Computed values

Task: estimate the r2SCAN meta-GGA result for hydrogen interstitial defect in amorphous In-Sn-Zn oxide of metal composition In:Sn:Zn = 3:1:2 (145-atom sample no. 1) (remark: a learned potential made the glass; not checked against measurements; the RPA puts such levels lower in energy; the trap may ionise in a larger cell).
Answer: transition level below conduction band (+1/-1, between each charge's most stable site) -0.80 eV

Task: estimate the CCSD(T)//ωB97X-D3(BJ) result for the reaction CFBr₂I(g) → CFBr₂(g) + I(g) (remark: not checked against measurements).
Answer: bond dissociation energy at 0 K 1.85 eV

Task: estimate the r2SCAN+rVV10 result for SiMe3Cl adsorbed on hydroxylated hexagonal La2O3(0001), with 10.0 OH per nm² (coverage 0.83 per nm², reacted: split into SiC3H9 (on O) and Cl (on La), 1 Si-Cl bond opened) (remark: not checked against measurements; one of several forms of this termination; the surface is metastable, as it has a lower form; other products may be lower).
Answer: reactive adsorption energy from the gas (negative if exothermic) -2.42 eV

Task: estimate the ωB97M-V//PBE0-D3(BJ) result for gaseous Ag(tfac) (tfac: trifluoroacetylacetonato).
Answer: ground-state spin multiplicity 1

Q: What does optB88-vdW//rev-vdW-DF2 give for the elementary step CHNH* + * → CNH* + H* on θ-CuAl₂(001) with Al termination (remark: not checked against measurements)?
A: The reaction energy (each species adsorbed separately) is 0.90 eV.

Q: What does r2SCAN meta-GGA give for an In atom (bonded to 5 O; 3.95 Å from the defect) at interstitial H (charge -1; as H on metal; nearest metals Zn at 1.8 Å, In at 1.8 Å, Ga at 2.5 Å, Ga at 3.1 Å and In at 3.2 Å) in amorphous In-Ga-Zn-O (In:Ga:Zn = 2:2:1) (remark: not checked against measurements; a learned potential made the glass; usually not the lowest form at this charge; without the cell's charged background, about 0.2 eV higher per unit of positive charge; with the core hole its sign may differ)?
A: The initial-state In 1s binding-energy shift (relative to its element's mean in the defect-free film) is 0.09 eV and the initial-state In 1s binding-energy shift (relative to the same atom without the defect) is -0.27 eV.

Q: What does HSE06-D3(BJ)//r2SCAN+rVV10 with a CCSD(T) cluster correction give for the reaction Br* + H* → HBr(g) (recombinative desorption) at two bonded surface atoms (Si-Br and Si-H) on Si(110) with H termination away from the reaction site (1.25 nm² cell) (remark: not checked against measurements)?
A: The reaction energy (to the separated products) is 3.17 eV, the reaction energy (to the adsorbed products, before desorption) is 3.00 eV and the desorption energy of the gaseous product is 0.17 eV.

Q: What does r2SCAN ΔSCF on r2SCAN+rVV10 geometries give for a Cl atom (in ClMoO2; bonded to Mo) of the adsorbed product of the step MoO2Cl2 → MoO2Cl* + Cl* on InP(110) (clean surface) (coverage 0.68 per nm²) (remark: its lab check passed, but had no case like this; the product may have lower forms; less sure, as electrons probably drifted into a level that the hole pulls down)?
A: The core-level Cl 2p3/2 binding energy (from the vacuum level of the adsorbate-free surface, calibrated to one measured line) is 204.34 eV.

Task: estimate the r2SCAN+rVV10 result for SiHMe3 adsorbed on α-cristobalite SiO2(101) with 4.9 Si-CH3 per nm² (coverage 0.61 per nm², intact) (remark: not checked against measurements).
Answer: adsorption energy (negative if bound) -0.29 eV

Task: estimate the rev-vdW-DF2 result for an adlayer of MoCp on Mo/Si-terminated tetragonal MoSi2(110) (1.61 nm² cell) (remark: lies above a mixture of thinner and denser layers in rev-vdW-DF2).
Answer: work function (1.2 per nm²) 3.88 eV, mean Bader charge per adsorbate (1.2 per nm²) -0.06 e, work function (3.1 per nm²) 3.57 eV and mean Bader charge per adsorbate (3.1 per nm²) 0.01 e

Q: What does r2SCAN meta-GGA give for antipolar orthorhombic (Pbca) ZrO2 with Ca on 3.12% of the cation sites and compensating vacancies on 1.56% of the O sites (clamped to the polar phase's (001) plane at +1% biaxial strain, in its own lowest orientation, one quasi-random Zr31CaO63 cell) (remark: not checked against measurements)?
A: The shortest edge of the pseudocubic cell is 5.018 Å, the middle edge of the pseudocubic cell is 5.127 Å and the longest edge of the pseudocubic cell is 5.341 Å.

Task: estimate the r2SCAN ΔSCF result for a N-for-O substitution next to a C-for-Al substitution (N_O–C_Al) in alpha-Al₂O₃ (charge -2, atom: C with 1 N at 1.22 Å, part of the defect) (remark: such values missed their lab check).
Answer: initial-state part of the C 1s shift (relative to C on Al's site at charge +1) -7.30 eV

Task: estimate the r2SCAN meta-GGA result for a Zn atom (bonded to 3 O; 3.01 Å from the defect) at interstitial H (charge +1; as a hydroxyl; nearest metals In at 2.8 Å, In at 2.8 Å, Ga at 2.8 Å, In at 2.9 Å and Ga at 2.9 Å) in amorphous InGaZnO4 of low density (4.75 g/cm³) (remark: such values missed their lab check; a learned potential made the glass).
Answer: quadrupole coupling C_Q of ⁶⁷Zn 50.3 MHz and field-gradient asymmetry η 0.70

Q: What does transition-state theory on r2SCAN+rVV10 give for the reaction [C4H9S]* + MoO2Cl2 → Cl* + [C4H9S]MoO2Cl at a full inhibitor layer of butanethiol (bound by BuSH → C4H9S* + ½ H2; 6.1 per nm²), less one molecule per cell, on clean Cu(111) surface (1.48 nm² cell, gas at 10 Pa) (remark: not checked against measurements; from a constrained structure, not a true saddle; the top may be a constrained point on the way into the layer; with estimated vibrations)?
A: The Arrhenius activation energy of the reaction from the adsorbed state (400 °C) is 0.64 eV, the log10 of the prefactor of the reaction from the adsorbed state in s⁻¹ (400 °C) is 12.4, the log10 of the rate constant of the reaction from the adsorbed state in s⁻¹ (400 °C) is 7.6, the log10 of the reverse rate constant in s⁻¹ (400 °C) is 10.1 and the log10 of the reaction probability per collision (400 °C) is -2.2.

Q: What does PBE0-D3(BJ) give for the gas-phase reaction Ca(OEt)2 → Ca(OH)(OEt) + C2H4 (remark: not checked against measurements)?
A: The reaction enthalpy at 298 K is 70.3 kJ/mol and the reaction entropy at 298 K and 1 bar is 144 J/(mol K).

Task: estimate the HSE06 hybrid DFT result for W on Zr's site in monoclinic ZrO2 (P21/c) (in its lowest form at each charge) (remark: not checked against measurements).
Answer: relaxation volume (charge +1, Fermi level at the valence band top) -4.7 Å³ and relaxation volume (charge +1, Fermi level at the conduction band bottom) -5.3 Å³